Calculated properties

Compound	Symmetry	Case	Theory	Electron effective mass m* [m_0]
tetragonal NbPO5	P4/nmm	-	DFT-PBE	1.71
tetragonal PbZnO2	P4mm	-	DFT (r2SCAN)	0.71
HfSSe	C2/m	sheet, 1 layer	DFT (LDA)	0.29
LaLuZr2O7	Imma	-	r2SCAN+rVV10	0.67